Calculated properties

Formula & Space group & Method & Formation energy per atom [eV atom⁻¹] \\
\hline
Bi$_{2}$CdSe$_{3}$Cl$_{2}$ & C2/m, #12 & DFT (r2SCAN) & -0.70 \\
CaZnNF & P4/nmm, #129 & hybrid DFT (HSE06) & -1.59 \\
sodium zinc zirconium fluoride NaZnZr$_{2}$F$_{11}$ & C2/m, #12 & DFT (r2SCAN) & -3.64 \\
titanium tungsten phosphide TiW$_{3}$P$_{4}$ & Pm, #6 & DFT (r2SCAN) & -0.62 \\
Nb$_{6}$MoGe$_{3}$B$_{8}$ & P3m1, #156 & DFT (r2SCAN) & -0.64 \\
praseodymium silver chloride PrAgCl$_{4}$ & P3, #143 & r2SCAN+rVV10 & -2.05 \\
vacancy-ordered double perovskite Rb$_{2}$PtBr$_{6}$ & - & DFT (r2SCAN) & -1.20 \\
rubidium uranium oxide Rb$_{4}$UO$_{5}$ & I4, #79 & DFT (r2SCAN) & -2.37 \\